Relaxed structures from a DFT study of P on O's site in MgZnO2 (Pmc21)

They can include metastable forms and reference structures, such as a clean host or a free molecule. Learned potentials proposed many of the starting structures, and made any amorphous part.

A periodic cell (Mg40O79PZn40, charge -1), relaxed in r2SCAN:
160
Lattice="13.0582 0 0 6.5291 5.614 -10.3053 6.5291 11.228 5.1527" pbc="T T T"
Mg 6.528 4.293 -7.876
Zn 8.322 7.602 -7.797
Zn 17.783 7.599 -7.795
Mg 9.761 4.683 -7.702
Mg 13.058 4.664 -7.7
Mg 16.355 4.682 -7.702
Zn 11.474 7.514 -7.73
Zn 14.638 7.512 -7.732
Mg 19.586 10.238 -7.712
Mg 9.835 10.341 -7.716
Mg 13.057 10.3 -7.731
Mg 16.278 10.339 -7.717
P 6.526 6.52 -7.139
O 13.056 6.533 -7.109
O 9.9 6.56 -7.122
O 16.21 6.557 -7.12
O 11.443 9.4 -7.133
O 14.67 9.397 -7.134
O 17.882 9.48 -7.117
O 21.29 9.482 -7.116
O 19.587 12.134 -7.106
O 13.057 12.162 -7.115
O 16.309 12.194 -7.104
O 22.864 12.196 -7.104
Zn 4.939 3.766 -5.162
Zn 8.118 3.766 -5.162
Mg 9.766 6.595 -5.162
Mg 16.346 6.594 -5.159
Zn 8.152 9.327 -5.152
Zn 17.964 9.324 -5.153
Zn 14.751 14.935 -5.175
Zn 24.433 14.934 -5.179
Zn 11.406 3.753 -5.138
Zn 14.709 3.755 -5.137
Mg 13.056 6.577 -5.15
Zn 11.413 9.359 -5.14
Zn 14.697 9.358 -5.141
Mg 13.059 12.174 -5.14
Mg 16.341 12.163 -5.134
Mg 19.589 12.159 -5.136
Mg 22.835 12.165 -5.135
Zn 17.965 14.963 -5.12
Zn 21.218 14.964 -5.121
Mg 6.528 6.566 -4.751
O 13.062 15.802 -4.679
O 9.768 4.715 -4.561
O 13.057 4.704 -4.561
O 16.348 4.715 -4.559
O 11.423 7.477 -4.555
O 14.689 7.476 -4.554
O 11.415 13.055 -4.554
O 14.704 13.055 -4.554
O 9.79 10.305 -4.518
O 13.056 10.302 -4.541
O 16.324 10.302 -4.52
O 19.586 10.297 -4.515
O 17.965 13.079 -4.542
O 21.212 13.08 -4.54
O 16.334 15.925 -4.535
O 19.591 15.926 -4.526
O 22.848 15.924 -4.536
O 6.529 4.623 -4.374
O 8.216 7.515 -4.401
O 17.898 7.514 -4.402
Zn 4.904 1.882 -2.583
Zn 8.162 1.881 -2.584
Mg 9.781 4.674 -2.587
Mg 13.057 4.677 -2.592
Mg 16.333 4.674 -2.586
Zn 11.419 7.477 -2.576
Zn 14.686 7.477 -2.576
Mg 13.057 10.238 -2.574
Mg 16.343 10.244 -2.552
Zn 11.382 12.983 -2.561
Zn 14.737 12.982 -2.561
Zn 11.442 1.877 -2.493
Zn 14.678 1.877 -2.489
Mg 9.772 10.245 -2.55
Mg 19.586 10.282 -2.545
Zn 17.964 13.103 -2.548
Zn 21.217 13.103 -2.545
Mg 6.528 4.61 -2.436
Zn 8.196 7.51 -2.443
Zn 17.914 7.509 -2.445
O 11.421 3.793 -2.014
O 14.693 3.795 -2.012
O 6.527 6.525 -1.958
O 13.053 6.542 -1.961
O 11.419 9.357 -1.974
O 14.696 9.357 -1.975
O 13.059 12.099 -1.968
O 11.378 14.842 -1.987
O 14.737 14.843 -1.988
O 17.944 14.985 -1.98
O 21.23 14.985 -1.979
O 4.865 3.742 -1.937
O 8.192 3.741 -1.94
O 9.816 6.523 -1.919
O 16.293 6.524 -1.921
O 8.143 9.391 -1.902
O 17.972 9.39 -1.904
O 9.751 12.1 -1.93
O 16.369 12.099 -1.933
O 19.589 12.152 -1.928
Mg 3.3 0.949 -0.018
Mg 6.53 0.947 -0.003
Mg 9.761 0.948 -0.019
Zn 4.875 3.743 0.042
Zn 8.183 3.743 0.039
Zn 11.417 3.799 -0.027
Zn 14.701 3.804 -0.024
Mg 6.529 6.584 0.02
Mg 9.802 6.594 0.037
Mg 13.057 6.579 0.012
Mg 16.313 6.595 0.035
Zn 11.431 9.364 0.013
Zn 14.69 9.365 0.012
Mg 9.784 12.197 0.042
Mg 13.06 12.185 0.006
Mg 16.336 12.196 0.039
Mg 19.589 12.211 0.049
Zn 8.143 9.405 0.08
Zn 17.974 9.402 0.078
Mg 13.06 0.965 0.231
O 1.726 1.935 0.491
O 11.334 1.933 0.493
O 4.92 1.862 0.59
O 8.141 1.862 0.588
O 3.278 4.736 0.63
O 6.53 4.708 0.601
O 9.781 4.734 0.629
O 13.057 4.714 0.614
O 8.157 7.493 0.596
O 11.435 7.49 0.616
O 14.68 7.49 0.615
O 17.959 7.492 0.595
O 9.811 10.318 0.625
O 13.06 10.314 0.618
O 16.308 10.318 0.624
O 11.431 13.092 0.59
O 14.689 13.092 0.588
O 17.958 13.108 0.642
O 21.219 13.109 0.645
O 19.587 10.356 0.708
Zn 4.905 7.505 2.586
Zn 8.152 7.505 2.587
Zn 11.441 7.483 2.605
Zn 14.674 7.486 2.603
Mg 9.819 10.275 2.586
Mg 13.059 10.278 2.588
Mg 16.3 10.275 2.584
Mg 6.531 10.324 2.701
O 17.933 9.378 3.148
O 8.187 9.378 3.15
O 11.44 9.368 3.192
O 14.679 9.369 3.192
O 9.816 12.14 3.168
O 13.061 12.149 3.182
O 16.305 12.139 3.168
O 19.588 12.184 3.316

A periodic cell (Mg40O79PZn40, charge +1), relaxed in r2SCAN with forces of up to 0.20 eV/Å left:
160
Lattice="13.0582 0 0 6.5291 5.614 -10.3053 6.5291 11.228 5.1527" pbc="T T T"
Zn 8.425 7.621 -7.959
Mg 9.808 4.65 -7.758
Zn 11.538 7.504 -7.757
Mg 13.078 10.285 -7.779
Mg 19.599 10.298 -7.755
Mg 6.608 4.429 -7.692
Mg 13.078 4.664 -7.712
Mg 16.364 4.677 -7.687
Zn 14.724 7.485 -7.695
Mg 16.299 10.325 -7.708
Mg 9.858 10.355 -7.744
Zn 17.991 7.61 -7.578
O 9.939 6.541 -7.218
O 11.458 9.393 -7.176
O 21.296 9.478 -7.221
O 13.059 12.157 -7.184
O 16.29 12.207 -7.168
O 13.109 6.532 -7.103
O 16.358 6.567 -7.099
O 14.685 9.386 -7.147
O 17.93 9.515 -7.097
O 19.592 12.159 -7.114
O 22.874 12.204 -7.128
P 6.867 6.702 -6.673
Mg 9.711 6.539 -5.283
Zn 8.094 9.396 -5.276
Zn 11.39 3.758 -5.16
O 7.778 7.309 -5.202
Zn 11.402 9.356 -5.188
Zn 14.664 9.367 -5.153
Mg 13.049 12.177 -5.19
Mg 16.309 12.205 -5.184
Mg 22.841 12.179 -5.154
Zn 14.693 14.97 -5.175
Zn 4.889 3.727 -5.117
Zn 8.13 3.728 -5.121
Zn 14.679 3.766 -5.14
Mg 12.988 6.578 -5.145
Mg 16.269 6.592 -5.135
Zn 17.922 9.365 -5.133
Mg 19.578 12.184 -5.147
Zn 17.975 14.967 -5.14
Zn 21.238 14.972 -5.119
Zn 24.497 14.971 -5.122
O 13.025 4.708 -4.554
O 11.302 7.471 -4.591
O 14.62 7.487 -4.558
O 9.731 10.262 -4.585
O 13.018 10.309 -4.562
O 16.284 10.34 -4.553
O 11.425 13.073 -4.566
O 14.67 13.088 -4.585
O 17.944 13.08 -4.566
O 21.215 13.079 -4.556
O 16.322 15.91 -4.579
O 9.75 4.727 -4.548
O 16.327 4.72 -4.542
O 19.579 10.293 -4.543
O 13.08 15.933 -4.491
O 19.599 15.918 -4.532
O 22.877 15.917 -4.51
O 17.785 7.552 -4.36
O 6.505 4.516 -4.303
Mg 6.294 6.435 -4.243
Zn 4.899 1.838 -2.594
Zn 8.205 1.826 -2.556
Zn 11.433 1.876 -2.554
Zn 14.697 1.873 -2.569
Mg 9.793 4.642 -2.58
Mg 13.03 4.661 -2.587
Mg 16.302 4.653 -2.574
Zn 11.393 7.491 -2.61
Zn 14.621 7.491 -2.577
Mg 9.775 10.271 -2.61
Mg 13.038 10.264 -2.586
Mg 16.294 10.294 -2.586
Mg 19.559 10.314 -2.58
Zn 14.716 13.017 -2.594
Zn 11.416 13.054 -2.573
Zn 17.952 13.11 -2.573
Zn 21.224 13.12 -2.567
Mg 6.532 4.457 -2.356
Zn 17.716 7.604 -2.397
O 6.476 6.504 -2.133
Zn 8.164 7.501 -2.088
O 11.416 3.758 -1.964
O 14.664 3.767 -2.028
O 9.767 6.517 -1.954
O 12.998 6.537 -1.984
O 8.127 9.396 -1.998
O 11.395 9.361 -2.009
O 14.678 9.369 -1.983
O 9.778 12.122 -1.98
O 13.059 12.125 -1.971
O 16.348 12.129 -1.954
O 19.59 12.166 -1.969
O 11.438 14.93 -1.956
O 14.785 14.862 -1.951
O 17.969 14.985 -1.989
O 21.247 14.997 -1.974
O 4.82 3.702 -1.933
O 8.23 3.696 -1.913
O 16.22 6.505 -1.905
O 17.939 9.444 -1.925
Mg 3.335 0.926 -0.063
Zn 14.695 3.807 -0.056
Mg 6.579 0.939 -0.001
Mg 13.102 0.978 0.047
Zn 4.853 3.713 0.041
Zn 11.441 3.73 0.025
Mg 9.828 6.545 0.048
Mg 6.454 6.55 -0.029
Mg 13.041 6.592 -0.009
Zn 8.142 9.433 0.049
Zn 11.43 9.371 -0.016
Zn 14.684 9.38 0.013
Mg 9.782 12.183 -0.004
Mg 13.064 12.183 0.004
Mg 16.324 12.19 0.012
Mg 19.576 12.228 0.003
Mg 9.852 0.958 0.075
Zn 8.217 3.71 0.061
Mg 16.266 6.59 0.052
Zn 17.936 9.426 0.063
O 1.732 1.908 0.431
O 8.123 7.472 0.439
O 6.532 4.692 0.529
O 17.931 7.503 0.547
O 4.946 1.841 0.569
O 8.195 1.842 0.626
O 3.271 4.725 0.607
O 9.814 4.697 0.637
O 13.063 4.72 0.583
O 11.421 7.496 0.593
O 14.653 7.504 0.612
O 9.79 10.303 0.593
O 13.046 10.312 0.608
O 19.58 10.355 0.628
O 11.417 13.06 0.581
O 14.697 13.068 0.619
O 17.943 13.111 0.609
O 21.218 13.104 0.586
O 11.479 1.875 0.709
O 16.302 10.329 0.655
Zn 8.138 7.509 2.515
Zn 4.905 7.529 2.564
Zn 11.446 7.499 2.587
Zn 14.679 7.513 2.601
Mg 9.804 10.258 2.566
Mg 13.064 10.277 2.581
Mg 16.326 10.288 2.628
Mg 19.585 10.319 2.601
O 8.149 9.369 3.13
O 9.797 12.123 3.135
O 11.435 9.374 3.172
O 14.693 9.386 3.196
O 17.974 9.387 3.186
O 13.072 12.149 3.184
O 19.595 12.17 3.224
O 16.361 12.145 3.25

A periodic cell (Mg40O79PZn40, charge +3), relaxed in r2SCAN:
160
Lattice="13.0582 0 0 6.5291 5.614 -10.3053 6.5291 11.228 5.1527" pbc="T T T"
Zn 17.753 7.464 -7.862
Zn 14.562 7.551 -7.752
Mg 13.009 10.298 -7.781
Mg 9.771 4.618 -7.69
Mg 13.062 4.682 -7.702
Mg 16.3 4.784 -7.698
P 6.122 5.62 -7.703
Zn 8.277 7.442 -7.731
Zn 11.419 7.498 -7.739
Mg 19.548 10.229 -7.734
Mg 9.759 10.275 -7.71
Mg 16.284 10.289 -7.711
O 5.228 4.283 -7.172
O 17.908 9.3 -7.176
O 9.82 6.492 -7.106
O 13.004 6.542 -7.103
O 16.141 6.612 -7.093
O 21.183 9.293 -7.14
O 11.4 9.382 -7.138
O 14.627 9.422 -7.139
O 19.569 12.113 -7.125
O 13.036 12.171 -7.131
O 16.279 12.172 -7.074
O 22.867 12.163 -7.092
Zn 15.04 14.882 -5.301
Zn 8.172 3.715 -5.209
Zn 14.67 3.75 -5.151
Zn 17.947 9.336 -5.189
Zn 11.426 9.364 -5.154
Zn 14.657 9.359 -5.164
Mg 13.076 12.169 -5.2
Mg 19.583 12.183 -5.156
Zn 21.18 14.999 -5.15
Zn 24.313 15.078 -5.193
Zn 11.438 3.74 -5.134
Zn 4.939 3.79 -5.065
Mg 9.822 6.565 -5.141
Mg 13.048 6.589 -5.141
Mg 16.275 6.605 -5.146
Zn 8.165 9.385 -5.15
Mg 16.312 12.166 -5.116
Mg 22.869 12.234 -5.144
Zn 18.014 14.977 -5.138
Mg 6.575 6.528 -4.765
O 9.779 4.684 -4.59
O 13.066 4.715 -4.55
O 16.339 4.701 -4.6
O 17.958 7.449 -4.6
O 8.203 7.504 -4.569
O 16.306 10.299 -4.551
O 19.571 10.304 -4.571
O 17.935 13.095 -4.55
O 21.235 13.113 -4.569
O 6.582 4.631 -4.482
O 11.425 7.503 -4.545
O 14.662 7.506 -4.525
O 9.811 10.372 -4.54
O 13.04 10.358 -4.522
O 16.363 15.961 -4.52
O 19.589 15.959 -4.528
O 22.801 15.998 -4.51
O 14.594 13.196 -4.436
O 11.596 13.287 -4.361
O 12.933 16.189 -4.103
Mg 13.174 14.363 -3.161
Zn 4.872 1.854 -2.611
Zn 8.155 1.853 -2.617
Zn 11.415 1.881 -2.555
Zn 14.658 1.872 -2.58
Mg 16.297 4.639 -2.601
Mg 9.787 4.651 -2.614
Mg 13.052 4.672 -2.576
Zn 17.912 7.435 -2.581
Zn 8.202 7.466 -2.552
Zn 11.438 7.497 -2.566
Mg 16.375 10.148 -2.589
Mg 9.734 10.181 -2.581
Mg 13.096 10.236 -2.567
Mg 19.577 10.248 -2.598
Zn 18.038 13.101 -2.56
Zn 21.164 13.137 -2.593
Mg 6.542 4.567 -2.506
Zn 14.662 7.471 -2.547
Zn 11.315 12.58 -2.544
Zn 15.014 12.867 -2.398
O 6.534 6.49 -2.088
O 4.862 3.721 -2.011
O 8.194 3.712 -1.983
O 14.674 3.74 -1.983
O 11.419 3.769 -2.023
O 9.813 6.522 -1.982
O 16.299 6.501 -1.984
O 8.124 9.326 -1.99
O 17.996 9.286 -2.002
O 11.426 9.413 -1.991
O 14.708 9.364 -1.968
O 19.625 12.111 -1.976
O 13.106 12.237 -2.019
O 14.745 14.745 -2.038
O 17.969 14.964 -1.981
O 21.266 14.992 -1.993
O 13.042 6.537 -1.945
O 16.542 11.963 -1.891
O 9.672 12.069 -1.938
Mg 9.694 1.011 -0.07
Mg 6.516 6.57 -0.084
Mg 3.237 0.982 -0.022
Mg 6.479 0.976 -0.039
Mg 12.981 1.107 -0.038
Zn 4.854 3.749 -0.006
Zn 8.158 3.762 0.003
Zn 11.37 3.843 -0.04
Zn 14.669 3.767 0.004
Mg 9.787 6.584 -0.013
Mg 13.043 6.569 0.027
Mg 16.301 6.554 -0.009
Zn 11.421 9.349 0.005
Zn 14.696 9.339 0.019
Zn 17.965 9.334 -0.028
Zn 8.14 9.364 -0.009
Mg 9.749 12.175 0.042
Mg 13.077 12.18 0.02
Mg 19.59 12.176 -0.006
Mg 16.396 12.116 0.089
O 11.305 1.953 0.446
O 6.496 4.714 0.546
O 8.134 7.475 0.549
O 14.73 13.047 0.536
O 11.416 13.11 0.481
O 1.585 1.859 0.623
O 4.857 1.873 0.579
O 8.088 1.887 0.572
O 3.236 4.695 0.625
O 9.752 4.741 0.629
O 13.036 4.693 0.607
O 11.409 7.482 0.607
O 14.684 7.462 0.605
O 17.951 7.453 0.56
O 16.344 10.242 0.628
O 9.78 10.301 0.588
O 13.054 10.309 0.58
O 19.574 10.304 0.597
O 17.988 13.091 0.614
O 21.202 13.101 0.593
Zn 4.884 7.476 2.519
Zn 8.142 7.454 2.508
Mg 9.805 10.274 2.537
Mg 19.579 10.273 2.545
Zn 11.41 7.475 2.591
Zn 14.669 7.464 2.582
Mg 16.309 10.235 2.571
Mg 13.05 10.255 2.559
O 13.032 12.14 3.127
O 16.306 12.108 3.126
O 14.678 9.35 3.178
O 8.151 9.361 3.153
O 11.41 9.364 3.182
O 17.973 9.36 3.219
O 9.772 12.138 3.153
O 19.576 12.11 3.199

A periodic cell (Mg40O79PZn40, atomic moments summing to 0.6 μB), relaxed in r2SCAN with forces of up to 0.27 eV/Å left:
160
Lattice="13.0582 0 0 6.5291 5.614 -10.3053 6.5291 11.228 5.1527" pbc="T T T"
Mg 6.553 4.263 -7.806
Zn 8.339 7.578 -7.84
Zn 17.783 7.615 -7.782
Mg 13.051 10.304 -7.766
Mg 9.788 4.668 -7.715
Mg 13.063 4.66 -7.714
Mg 16.34 4.675 -7.713
Zn 11.477 7.509 -7.734
Zn 14.639 7.509 -7.733
Mg 9.824 10.328 -7.718
Mg 16.272 10.342 -7.722
Mg 19.584 10.25 -7.722
O 9.888 6.549 -7.139
O 13.059 6.526 -7.113
O 16.232 6.555 -7.133
O 11.442 9.395 -7.15
O 14.662 9.397 -7.15
O 21.273 9.437 -7.134
O 17.883 9.476 -7.123
O 19.586 12.134 -7.115
O 13.053 12.163 -7.138
O 16.298 12.201 -7.122
O 22.864 12.191 -7.125
P 6.532 6.547 -7.023
Zn 11.409 3.755 -5.15
Mg 9.766 6.584 -5.177
Mg 13.048 6.575 -5.151
Mg 16.325 6.592 -5.169
Zn 8.152 9.348 -5.155
Zn 11.419 9.361 -5.153
Zn 14.681 9.362 -5.152
Mg 13.056 12.18 -5.163
Mg 16.322 12.188 -5.151
Mg 22.847 12.186 -5.153
Zn 14.726 14.964 -5.175
Zn 24.462 14.968 -5.169
Zn 4.918 3.745 -5.149
Zn 8.14 3.737 -5.136
Zn 14.704 3.758 -5.149
Zn 17.946 9.352 -5.147
Mg 19.586 12.171 -5.144
Zn 17.963 14.965 -5.13
Zn 21.22 14.966 -5.13
O 9.771 4.713 -4.56
O 13.055 4.701 -4.564
O 16.345 4.717 -4.564
O 11.41 7.478 -4.566
O 14.68 7.481 -4.561
O 11.427 13.085 -4.565
O 14.684 13.086 -4.561
O 17.956 13.082 -4.554
O 21.216 13.082 -4.555
O 13.065 15.893 -4.57
Mg 6.497 6.503 -4.521
O 8.18 7.499 -4.471
O 9.791 10.315 -4.547
O 13.05 10.313 -4.547
O 16.306 10.319 -4.541
O 19.582 10.301 -4.537
O 16.326 15.924 -4.542
O 19.591 15.924 -4.536
O 22.856 15.923 -4.539
O 6.527 4.561 -4.363
O 17.889 7.516 -4.438
Zn 4.897 1.856 -2.594
Zn 8.17 1.852 -2.58
Mg 9.79 4.66 -2.588
Mg 13.053 4.667 -2.596
Mg 16.32 4.66 -2.592
Zn 11.424 7.479 -2.584
Zn 14.673 7.479 -2.578
Mg 9.784 10.258 -2.576
Mg 13.054 10.251 -2.578
Mg 16.325 10.254 -2.572
Mg 19.583 10.283 -2.568
Zn 11.386 13.002 -2.578
Zn 14.739 12.987 -2.572
Zn 17.966 13.099 -2.562
Zn 21.219 13.102 -2.562
Zn 11.429 1.872 -2.545
Zn 14.687 1.87 -2.545
Zn 8.227 7.526 -2.487
Zn 17.862 7.527 -2.461
Mg 6.526 4.543 -2.414
O 6.519 6.512 -2.088
O 11.424 3.77 -2.008
O 14.684 3.771 -2.018
O 13.047 6.531 -1.968
O 8.149 9.392 -1.95
O 11.418 9.358 -1.987
O 14.69 9.358 -1.983
O 9.762 12.111 -1.953
O 13.059 12.12 -1.975
O 19.592 12.149 -1.956
O 11.384 14.874 -1.982
O 14.76 14.854 -1.968
O 17.956 14.98 -1.987
O 21.23 14.983 -1.987
O 4.843 3.716 -1.944
O 8.208 3.716 -1.942
O 9.811 6.519 -1.943
O 16.281 6.512 -1.931
O 17.961 9.396 -1.939
O 16.365 12.104 -1.948
Mg 6.524 6.582 -0.065
Mg 3.305 0.94 -0.035
Mg 6.534 0.946 -0.008
Mg 9.773 0.945 -0.012
Zn 4.864 3.734 0.037
Zn 8.187 3.735 0.038
Zn 11.416 3.784 -0.026
Zn 14.693 3.794 -0.037
Mg 9.798 6.587 0.021
Mg 13.052 6.575 0.005
Mg 16.306 6.583 0.031
Zn 8.151 9.395 0.038
Zn 11.43 9.36 0.003
Zn 14.689 9.361 0.008
Zn 17.962 9.396 0.046
Mg 9.784 12.183 0.019
Mg 13.06 12.177 0.001
Mg 16.335 12.181 0.022
Mg 19.589 12.209 0.014
Mg 13.065 0.987 0.087
O 1.709 1.909 0.485
O 11.371 1.906 0.53
O 4.917 1.854 0.585
O 8.15 1.855 0.587
O 3.263 4.72 0.625
O 6.526 4.715 0.553
O 9.788 4.723 0.621
O 13.055 4.704 0.607
O 8.142 7.485 0.556
O 11.428 7.484 0.604
O 14.676 7.484 0.605
O 17.963 7.484 0.557
O 9.801 10.307 0.611
O 13.057 10.307 0.611
O 16.313 10.309 0.623
O 19.588 10.345 0.644
O 11.425 13.075 0.58
O 14.695 13.068 0.592
O 17.957 13.102 0.609
O 21.221 13.105 0.607
Zn 4.904 7.506 2.555
Zn 8.141 7.507 2.553
Zn 11.437 7.486 2.595
Zn 14.672 7.49 2.593
Mg 9.806 10.262 2.575
Mg 13.058 10.27 2.582
Mg 16.311 10.267 2.587
Mg 19.587 10.309 2.616
O 8.161 9.38 3.153
O 11.433 9.367 3.182
O 14.684 9.369 3.184
O 17.956 9.378 3.156
O 9.801 12.129 3.155
O 13.058 12.142 3.176
O 16.323 12.132 3.176
O 19.585 12.165 3.241

A periodic cell (Mg40O79PZn40, charge +2, atomic moments summing to 0.6 μB), relaxed in r2SCAN with forces of up to 0.20 eV/Å left:
160
Lattice="13.0582 0 0 6.5291 5.614 -10.3053 6.5291 11.228 5.1527" pbc="T T T"
Mg 13.051 10.278 -7.894
Mg 9.838 4.638 -7.788
Mg 16.303 4.65 -7.785
Mg 13.068 4.644 -7.733
Zn 8.324 7.41 -7.702
Zn 11.485 7.472 -7.73
Zn 14.635 7.48 -7.724
Mg 19.584 10.216 -7.705
Mg 9.769 10.255 -7.698
Mg 16.328 10.271 -7.698
Zn 17.807 7.438 -7.648
O 13.057 12.136 -7.261
O 11.45 9.376 -7.218
O 14.654 9.384 -7.214
O 22.84 12.141 -7.165
O 16.329 12.153 -7.159
O 9.924 6.479 -7.098
O 13.061 6.502 -7.109
O 16.196 6.49 -7.095
O 17.932 9.325 -7.114
O 21.222 9.286 -7.122
O 19.588 12.097 -7.114
P 6.533 6.243 -6.762
O 6.535 5.211 -5.435
Zn 4.769 3.744 -5.314
Zn 8.294 3.745 -5.307
Mg 13.058 12.154 -5.27
Zn 14.77 14.932 -5.273
Zn 24.422 14.943 -5.267
Zn 11.446 3.755 -5.163
Zn 14.679 3.755 -5.166
Zn 11.443 9.355 -5.203
Zn 14.664 9.358 -5.199
Mg 16.331 12.18 -5.19
Mg 22.843 12.178 -5.196
Zn 17.987 14.951 -5.177
Zn 21.203 14.963 -5.172
Mg 9.803 6.583 -5.136
Mg 13.054 6.56 -5.147
Mg 16.302 6.589 -5.132
Zn 8.158 9.35 -5.134
Zn 17.943 9.356 -5.131
Mg 19.587 12.161 -5.145
O 13.068 15.844 -4.721
O 11.435 7.489 -4.564
O 14.669 7.491 -4.561
O 9.805 10.309 -4.592
O 13.052 10.318 -4.587
O 16.295 10.315 -4.579
O 11.442 13.073 -4.641
O 14.673 13.07 -4.629
O 17.954 13.075 -4.575
O 21.223 13.079 -4.583
O 16.337 15.903 -4.597
O 19.591 15.918 -4.55
O 22.852 15.91 -4.594
O 9.779 4.707 -4.542
O 13.062 4.694 -4.529
O 16.347 4.711 -4.549
O 19.583 10.286 -4.53
O 8.234 7.516 -4.405
O 17.852 7.532 -4.385
Mg 6.51 6.721 -4.129
Mg 13.09 15.275 -2.899
Zn 14.757 12.942 -2.652
Zn 11.371 12.961 -2.668
Zn 4.904 1.863 -2.613
Zn 8.167 1.866 -2.606
Zn 11.438 1.859 -2.583
Zn 14.688 1.854 -2.592
Mg 9.818 4.635 -2.57
Mg 13.057 4.637 -2.557
Mg 16.295 4.636 -2.578
Zn 11.47 7.483 -2.579
Zn 14.639 7.487 -2.576
Mg 9.799 10.272 -2.611
Mg 13.056 10.26 -2.616
Mg 16.313 10.266 -2.601
Mg 19.583 10.284 -2.556
Zn 17.975 13.092 -2.585
Zn 21.209 13.097 -2.596
Zn 8.371 7.566 -2.402
Zn 17.722 7.573 -2.393
O 6.522 6.537 -2.118
O 14.775 14.846 -2.091
O 11.385 14.874 -2.102
O 4.847 3.726 -1.974
O 8.203 3.729 -1.963
O 11.432 3.726 -1.957
O 14.683 3.722 -1.973
O 13.054 6.504 -1.953
O 8.168 9.416 -1.952
O 11.423 9.366 -2.011
O 14.685 9.367 -2.002
O 9.771 12.122 -1.982
O 13.058 12.148 -2.021
O 16.361 12.113 -1.97
O 19.595 12.151 -1.975
O 17.97 14.963 -1.989
O 21.23 14.967 -1.993
O 9.87 6.483 -1.918
O 16.232 6.478 -1.909
O 17.945 9.417 -1.937
Mg 6.534 4.603 -1.782
Mg 3.271 0.927 -0.034
Mg 6.535 0.931 -0.029
Mg 9.806 0.94 -0.013
Mg 13.064 0.926 0.006
Zn 4.745 3.671 0.046
Zn 11.458 3.701 0.027
Zn 14.657 3.704 0.007
Mg 9.847 6.555 0.047
Mg 13.055 6.551 0.017
Mg 6.524 6.707 -0.029
Zn 8.184 9.433 0.04
Zn 11.443 9.367 -0.021
Zn 14.672 9.368 -0.01
Mg 9.807 12.208 -0.013
Mg 13.062 12.212 -0.045
Mg 16.318 12.208 -0.004
Mg 19.591 12.21 -0.008
Zn 8.305 3.673 0.052
Mg 16.26 6.553 0.056
Zn 17.929 9.436 0.055
O 6.522 4.724 0.326
O 8.192 7.499 0.511
O 17.915 7.499 0.515
O 11.454 13.175 0.543
O 1.646 1.821 0.631
O 4.903 1.826 0.581
O 8.163 1.828 0.587
O 3.214 4.682 0.642
O 9.839 4.686 0.642
O 13.061 4.676 0.631
O 11.451 7.497 0.598
O 14.657 7.497 0.602
O 9.835 10.347 0.59
O 16.277 10.35 0.604
O 19.589 10.342 0.609
O 13.055 10.356 0.575
O 17.951 13.105 0.585
O 21.234 13.105 0.578
O 14.669 13.172 0.55
O 11.435 1.821 0.668
Zn 4.868 7.476 2.519
Zn 8.185 7.479 2.516
Mg 9.829 10.276 2.549
Mg 13.06 10.283 2.543
Zn 11.46 7.483 2.581
Zn 14.656 7.486 2.585
Mg 6.531 10.285 2.586
Mg 16.292 10.284 2.563
O 8.185 9.36 3.074
O 11.447 9.365 3.149
O 17.935 9.358 3.077
O 14.674 9.368 3.153
O 9.807 12.147 3.152
O 19.591 12.149 3.192
O 13.063 12.158 3.15
O 16.321 12.154 3.17
